{"formula": "half-Heusler NiMgSb", "xc": "HISS", "DOS near EF (about ±0.4 eV) [states/eV per atom]": 0.342}
{"formula": "BaMgIn2Ga2", "sg": "P-3m1", "xc": "TPSS", "DOS near EF (about ±0.4 eV) [states/eV per atom]": 0.493}
{"formula": "tetragonal Pt6MnY", "sg": "#123", "case": "neutral Pt-site vacancy (V_{Pt}) (next to 2 Mn, 8 Pt and 2 Y), 32-site supercell", "xc": "DFT (r2SCAN)", "DOS near EF (about ±0.4 eV) [states/eV per atom]": 0.663, "spin polarization ratio near the Fermi energy [%]": 7.75, "maximum local spin moment [Bohr magnetons]": 4.113}
{"formula": "Zr4CuN2", "sg": "P21/m", "xc": "hybrid DFT (HSE06)", "DOS near EF (about ±0.4 eV) [states/eV per atom]": 0.341}
{"formula": "ZrTa2Al4", "sg": "I4/mmm", "xc": "r²SCAN+SOC", "DOS near EF (about ±0.4 eV) [states/eV per atom]": 0.368}
{"formula": "L21 Fe2MnSi", "xc": "DFT (r2SCAN)", "DOS near EF (about ±0.4 eV) [states/eV per atom]": 0.730, "spin polarization ratio near the Fermi energy [%]": 93.48, "maximum local spin moment [Bohr magnetons]": 2.840}
{"formula": "tetragonal GaCuMg4", "sg": "#97", "case": "Ag substituting for Mg (Ag_{Mg}), 1/16 substitution", "xc": "HISS", "DOS near EF (about ±0.4 eV) [states/eV per atom]": 0.298}
{"formula": "La6Sb2AsTe3", "sg": "P-1", "case": "K substituting for La (next to 2 As, 1 Sb and 3 Te), 1 in 18", "xc": "DFT (PBEsol)", "DOS near EF (about ±0.4 eV) [states/eV per atom]": 0.399}
{"formula": "monoclinic Pd2Ca3As4", "sg": "#12", "case": "neutral Ca-site vacancy (V_{Ca}) (site 1 of 2), 36-site supercell", "xc": "DFT (r2SCAN)", "remark": "doubtful", "DOS near EF (about ±0.4 eV) [states/eV per atom]": 0.374}
{"formula": "tetragonal LaCaSe2", "sg": "#123", "case": "neutral La-site vacancy (V_{La}), 32-site supercell", "xc": "DFT (r2SCAN)", "DOS near EF (about ±0.4 eV) [states/eV per atom]": 0.291}
{"formula": "trigonal Al2Ti8CN5", "sg": "#164", "xc": "BEEF-vdW", "DOS near EF (about ±0.4 eV) [states/eV per atom]": 0.357}
{"formula": "orthorhombic FeLaO3", "sg": "#62", "case": "N substituting for O (N_{O}) (5-fold site), 1/24 substitution", "xc": "DFT (r2SCAN)", "DOS near EF (about ±0.4 eV) [states/eV per atom]": 0.322, "spin polarization ratio near the Fermi energy [%]": -36.73, "total magnetization of the cell [Bohr magnetons]": 31.56, "maximum local spin moment [Bohr magnetons]": 3.590}
{"formula": "tetragonal ZnPd4Sc5", "sg": "#123", "xc": "DFT (LDA)", "DOS near EF (about ±0.4 eV) [states/eV per atom]": 0.789}
{"formula": "trigonal AuSrSi", "sg": "#156", "xc": "WC", "DOS near EF (about ±0.4 eV) [states/eV per atom]": 0.546}
{"formula": "A15 RhCr3", "sg": "#223", "case": "Zr substituting for Cr (Zr_{Cr}), 1/24 substitution", "xc": "DFT (r2SCAN)", "remark": "doubtful", "DOS near EF (about ±0.4 eV) [states/eV per atom]": 0.916, "spin polarization ratio near the Fermi energy [%]": 3.34, "total magnetization of the cell [Bohr magnetons]": 3.593, "maximum local spin moment [Bohr magnetons]": 2.977}
{"formula": "trigonal TaZrSe2Te2", "sg": "#164", "case": "Nb substituting for Ta (Nb_{Ta}), with 8.33% niobium", "xc": "r²SCAN+D3(BJ)", "remark": "doubtful: the cells may differ in a second way, such as a distortion that only some of them made, so their differences needn't come from the stated change", "DOS near EF (about ±0.4 eV) [states/eV per atom]": 0.372}